Computed values

DFT-PBEsol gives Na2LiPO4 in I-42m a mh* (harmonic average over directions) of 3.493 m₀, a polycrystalline shear modulus in the Voigt-Reuss-Hill approximation of 21.58 GPa, a Young's modulus (Voigt–Reuss–Hill average) of 57.64 GPa, a C11 of 75.65 GPa and a C12 of 37.68 GPa.
DFT-PBEsol gives KLiS in P4/nmm (remark: doubtful) a mh* (harmonic average over directions) of 1.098 m₀.
DFT-r2SCAN predicts that MgZn2SeTe2 in P3m1 has a mh* (harmonic average over directions) of 0.321 m₀.
rSCAN predicts that HgSb2S2Cl2 in C2/m has a mh* (harmonic average over directions) of 0.485 m₀.
GFN1-xTB (tight binding) predicts that Cu2ZnI4 in I-42m has a mh* (harmonic average over directions) of 1.030 m₀, a polycrystalline shear modulus in the Voigt-Reuss-Hill approximation of 11.78 GPa, a Young's modulus (Voigt–Reuss–Hill average) of 29.49 GPa, a C11 of 28.62 GPa and a C12 of 14.84 GPa.
optB86b-vdW gives Mg3Cd2ZnTe6 in P3m1 a mh* (harmonic average over directions) of 0.316 m₀.
TASK gives CaLaAgS3 in P2_1/m (remark: doubtful) a mh* (harmonic average over directions) of 1.345 m₀.
r2SCAN+rVV10 predicts that Bi2ScAlO6 in R-3 (remark: doubtful) has a mh* (harmonic average over directions) of 1.104 m₀.
r2SCAN+D4 predicts that wurtz-stannite Ag2CdSiS4 has a mh* (harmonic average over directions) of 0.892 m₀.
DFT-HSE06 predicts that CsK2RbAu2P2 in Pm has a mh* (harmonic average over directions) of 1.926 m₀ and a mixing energy relative to Cs3RbAu2P2 and K3RbAu2P2 in the Pm structure of 11.34 meV/atom.
DFT-PBEsol predicts that NaBeN in Cmce (remark: doubtful) has a mh* (harmonic average over directions) of 1.980 m₀.
BEEF-vdW predicts that Ba3Sr3O2S4 in Cm has a mh* (harmonic average over directions) of 0.781 m₀.
MS-B86bl gives BaPbZr2O6 in Imm2 a mh* (harmonic average over directions) of 1.283 m₀.
DFT-PBEsol predicts that CsBaHgSb in F-43m has a mh* (harmonic average over directions) of 0.337 m₀, a polycrystalline shear modulus in the Voigt-Reuss-Hill approximation of 12.45 GPa, a Young's modulus (Voigt–Reuss–Hill average) of 31.69 GPa, a C11 of 34.67 GPa and a C12 of 17.54 GPa.
DFT-r2SCAN gives Pb2AlNbO6 in Pmm2 a mh* (harmonic average over directions) of 0.524 m₀.
AM05 gives Na4BaAs2 in R-3m a mh* (harmonic average over directions) of 0.608 m₀.
DFT (LDA) gives SrAlSiO4F in C2/c (remark: doubtful) a mh* (harmonic average over directions) of 1.998 m₀.
DFT-PBEsol predicts that InGa2Al2Sb5 in Cm has a mh* (harmonic average over directions) of 0.075 m₀, a polycrystalline shear modulus in the Voigt-Reuss-Hill approximation of 27.89 GPa, a Young's modulus (Voigt–Reuss–Hill average) of 70.65 GPa, a Poisson's ratio (Voigt–Reuss–Hill average) of 0.267 and an empirical-model Hv of 4.212 GPa.
GLLB-SC gives Tl2TiBr6 in C2/m a mh* (harmonic average over directions) of 1.706 m₀.
DFT-r2SCAN predicts that Mg2Pb2S3Se in R3m has a mh* (harmonic average over directions) of 0.756 m₀.
HSE06+D3(BJ) predicts that Sn2TeSe2S4 in C2 has a mh* (harmonic average over directions) of 0.556 m₀, a polycrystalline shear modulus in the Voigt-Reuss-Hill approximation of 22.06 GPa, a Young's modulus (Voigt–Reuss–Hill average) of 55.58 GPa, a highest zone-center phonon frequency of the computed cell of 328.7 cm⁻¹, a mixing energy relative to Sn2TeS6 and Sn2TeSe6 in the P-31m structure of 3.863 meV/atom and a Poisson's ratio (Voigt–Reuss–Hill average) of 0.260.
PBEsol+D3 gives ordered AlAs0.4Sb0.6 in I-4m2 a mh* (harmonic average over directions) of 0.189 m₀.
MS2 gives KGeP in P3m1 a mh* (harmonic average over directions) of 0.423 m₀.
DFT-r2SCAN predicts that MgBe4CdTe6 in P3 has a mh* (harmonic average over directions) of 0.393 m₀, a highest zone-center phonon frequency of the computed cell of 464.7 cm⁻¹ and a mixing energy relative to Be5CdTe6 and Mg5CdTe6 in the P31m structure of 42.36 meV/atom.
DFT-r2SCAN predicts that Sr4Sb2O in I4mm has a mh* (harmonic average over directions) of 0.323 m₀, a polycrystalline shear modulus in the Voigt-Reuss-Hill approximation of 28.34 GPa, a Young's modulus (Voigt–Reuss–Hill average) of 69.30 GPa, a C11 of 93.11 GPa and a C12 of 21.41 GPa.
mBEEF gives BaCaTiSnO6 in F-43m (remark: doubtful) a mh* (harmonic average over directions) of 1.188 m₀.
SOGGA predicts that CdZn4S2Te3 in Cm has a mh* (harmonic average over directions) of 0.211 m₀.
DFT-r2SCAN gives Al3InP3Sb in Pmm2 (remark: doubtful) a mh* (harmonic average over directions) of 0.368 m₀.
MS0 predicts that FrSr2F5 in I4/mmm (remark: doubtful) has a mh* (harmonic average over directions) of 3.712 m₀.
MS0 gives CsRb2At3 in P-3m1 a mh* (harmonic average over directions) of 1.122 m₀.
r2SCAN+D3(BJ) predicts that InGa2Te2Se in Cm has a mh* (harmonic average over directions) of 0.622 m₀.
DFT-PBEsol predicts that Mg2SnSiO6 in C2/m (remark: doubtful) has a mh* (harmonic average over directions) of 2.206 m₀.